Crystal & Symmetry & Case & Theory & Volume [Å³ per atom] \\
\hline
Si$_{3}$C & P3m1 & at 5 GPa & GAM & 14 \\